DFT results

orthorhombic CaTiO2Se [Amm2] (at 10 GPa) was studied in vdW-DF-cx, where its atomic volume equals 14.6 Å³ per atom.

Within DFT-PBEsol, tetragonal Sr2HfSnO6 [P4/mmm] (at 6 GPa) is found to have an electron effective mass m* of 0.33 mₑ.

Within DFT (LDA), CdZnSSe [R3m] is found to have a formation energy from the elements of -0.68 eV atom⁻¹.

trigonal In5GaN6 [P3m1] was studied in DFT-HSE06, where its calculated lowest direct bandgap equals 0.733 eV.

tetragonal Fe3Co2Ni [P4/mmm] (+1.5% (001) biaxial strain) was studied in PET-OMat-S (machine-learned potential), where its ΔE vs. the undeformed cell equals 1.937 meV/atom and its average in-plane stress (σ_xx + σ_yy)/2 (tensile > 0) equals 2.043 GPa.

hexagonal Re3Bi2S3 [P-62m] was studied in DFT-r2SCAN, where its DOS near E_F (about ±0.2 eV) equals 0.787 states/eV per atom.

Within PET-MAD-S 1.6+D3(BJ) (machine-learned potential), monoclinic AgBiCl4 [C2/m] is found to have a formation energy from the elements of -1.00 eV atom⁻¹.

Within optB88-vdW, cubic NaPb2O6I [Fm-3m] (remark: doubtful) is found to have a directional harmonic mean hole mass ⟨1/m_h*⟩⁻¹ of 2.117 mₑ.

Within DFT-PBE, η-Mo6Co6C is found to have a total magnetic moment per atom of 0.12 Bohr magnetons per atom.

trigonal AuCoAs2 [P-3m1] (+3% (10-10) biaxial strain) was studied in PET-MAD-S 1.6 (machine-learned potential), where its average in-plane stress (σ_xx + σ_yy)/2 (tensile > 0) equals 3.922 GPa.

Within SevenNet-0 (machine-learned potential), tetragonal CaCuS2 [P4/mmm] is found to have an atomic volume of 20.2 Å³ per atom.

orthorhombic CoAgSi2 [Pmn21] was studied in PET-OMat-S (machine-learned potential), where its atomic volume equals 15.2 Å³ per atom.

Within DFT-PBEsol, monoclinic RbFePBr [Cc] (uniaxial strain ε = +2% along [001]) (remark: doubtful) is found to have a DOS near E_F (about ±0.2 eV) of 0.652 states/eV per atom, a ΔE vs. the undeformed cell of 2.637 meV/atom and a longitudinal stress in uniaxial tension (+) or compression (−) of 1.595 GPa.

Within r2SCAN+rVV10, monoclinic B6P5N [Cm] (+1.5% [100]/[010] shear strain) (remark: doubtful) is found to have an electron effective mass m* of 0.38 mₑ.

Within DFT (LDA), FeGeO3 [C2/c] is found to have a total magnetic moment per atom of 0.80 Bohr magnetons per atom.

Ge4SiC3 [P3m1] (at 1.5 GPa) was studied in DFT-PBEsol, where its atomic volume equals 13.1 Å³ per atom.